* orthorhombic Ir2CaB2 (010) surface [Fddd], film thickness 9.2 Å: vdW-DF-cx (remark: doubtful: it includes the strain energy of another functional's geometry) E_surf 2.28 J/m^2
* rhombohedral HfV2MgO6 [R3], zirconium dopant on a hafnium site, 1 of 4 replaced: DFT-PBEsol net spin magnetic moment per cell 16 μ_B, maximum local spin moment 1.578 μ_B
* cubic BiCu6AsS8 [F-43m]: PET-MAD-S 1.6 (machine-learned potential) cell volume per atom 19.3 Å3/atom
* La4Sc [I4/mmm], (101) surface, 7.2 Å film: r2SCAN+SOC (remark: doubtful: it includes the strain energy of another functional's geometry) E_surf 0.93 J/m^2
* chalcopyrite silver aluminum selenide [I-42d], cobalt dopant on an aluminum site, with 6.25% cobalt: DFT-PBEsol (remark: doubtful: the moment doesn't fit the electron count, so bands are partly filled on this k-mesh) calculated maximum bandgap in the neighbourhood of the Fermi energy 0.513 eV, calculated energy gap between occupied and unoccupied states 0.000 eV [experiment: undoped AgAlSe2 (chalcopyrite, I-42d): band gap = 2.55 eV]
* tetragonal W2VB2 [P4/mbm]: rev-vdW-DF2 density of states N(E) averaged over approximately EF ± 0.4 eV 0.453 states/eV per atom
* monoclinic AuLiS2 (100) surface [C2/m], film thickness 10.1 Å: BLYP valence band maximum below the vacuum level 5.65 eV
* Hf4NiSn [P4/mcc], (101) surface, 8.4 Å film: SevenNet-0 (machine-learned potential) E_surf 1.40 J/m^2
* hexagonal InZnTi4O2 [P-6m2], lead dopant on a titanium site (site 1 of 2), 1 of 16 replaced: DFT (r2SCAN) substitution energy 2.74 eV
* Te2O3ClF [P1]: rev-vdW-DF2 ΔHf -1.27 eV per atom
* Fe3PtNi2 [Pmma]: hybrid DFT (HSE06) (remark: doubtful: it includes the strain energy of another functional's geometry) ΔHf -0.26 eV per atom
* monoclinic PtSn2S5Se [Cm], two-dimensional structure, 2-layer-thick film: rVV10 cleavage energy 0.41 J/m^2
* tetragonal Nb5Se4 (110) surface [I4/m], film thickness 13.9 Å: DFT-PBEsol E_surf 0.76 J/m^2
* rhombohedral GaY8Te4S3 [R-3m], phosphorus dopant on a tellurium site (site 1 of 2), 1 of 8 replaced: hybrid DFT (HSE06) density of states N(E) averaged over approximately EF ± 0.4 eV 0.308 states/eV per atom
* D019 WIr3 [P63/mmc], Sc substituting for Ir, 1 in 18: hybrid DFT (HSE06) density of states N(E) averaged over approximately EF ± 0.4 eV 0.452 states/eV per atom
* monoclinic Al2Pd8Sb (100) surface [C2/m], film thickness 19.8 Å: optB88-vdW calculated VBM–CBM gap 0.00 eV
* Sr2CaIn2As4 [P-1], neutral O interstitial, 36-atom cell: DFT (r2SCAN) maximum host-atom displacement Δr_max 0.363 angstrom
* La2NiGa10 [I4/mmm]: DFT (r2SCAN) cell volume per atom 18.9 Å3/atom
* triclinic Zr4YO9 [P1]: DFT (r2SCAN) density of states N(E) averaged over approximately EF ± 0.4 eV 0.298 states/eV per atom
* tetragonal Al2MnFe [P4/mmm]: DFT (r2SCAN) density of states N(E) averaged over approximately EF ± 0.4 eV 0.819 states/eV per atom, degree of spin polarisation around EF -45.34 %, maximum local spin moment 3.076 μ_B
* cubic RhPSe (110) surface [P213], film thickness 8.2 Å: DFT (r2SCAN) valence band maximum below the vacuum level 4.67 eV
* cubic Mo3Ti [Fm-3m], tantalum dopant on a titanium site, 1 of 8 replaced: DFT (r2SCAN) density of states N(E) averaged over approximately EF ± 0.4 eV 0.760 states/eV per atom
* cubic USi3 (uranium trisilicide) [Pm-3m], (111)-oriented surface, film thickness 11.5 Å: N12 work function Φ 3.53 eV
* rhombohedral Mo3V3Sb2 (10-10) surface [R32], film thickness 8.1 Å: DFT (r2SCAN) E_surf 2.07 J/m^2
* monoclinic Ni3CuCa4Si8 [C2/m]: PET-OMat-S (machine-learned potential) Hill shear modulus 39.51 GPa, Young's modulus E in the Hill approximation 101.4 GPa, highest Gamma-point phonon wavenumber of the calculated cell 366.1 cm-1, enthalpy of mixing ΔH_mix from the P63/mmc end members CaNiSi2 and CaCuSi2 -5.184 meV atom⁻¹, Poisson's ratio νH in the Hill approximation 0.283, vL (polycrystal) 5.990 km/s
* Ta3InB2 [P63/mmc], neutral Ta vacancy (6-fold site), 36-atom cell, from the pure elements: DFT-PBEsol formation energy 7.92 eV
* Al6P5Sb [C2], (100) surface, 5.9 Å film: r2SCAN+D3(BJ) valence band maximum below the vacuum level 5.41 eV
* tetragonal Sn4Ru4Sr3 [I-42m], neutral vacancy on the ruthenium sublattice, 33 atoms per supercell, pure elements as reference: GAM (remark: doubtful: it includes the strain energy of another functional's geometry) formation energy 0.76 eV
* tetragonal HfRb4Te4 [I-42m]: DFT-PBEsol (remark: doubtful) harmonic average of the effective mass of holes over crystal directions 3.362 m₀
* tetragonal Pt2PuSi2 (100) surface [P4/nmm], film thickness 8.4 Å: DFT (r2SCAN) (remark: not the ground state) magnetization M 1.03 μB/atom
* hexagonal Co3Rh3Mo2 [P-6m2], copper dopant on a cobalt site, 1 of 9 replaced: DFT (r2SCAN) substitution energy 0.28 eV
* cubic InPt7 [Fm-3m]: r2SCAN+SOC density of states N(E) averaged over approximately EF ± 0.4 eV 0.931 states/eV per atom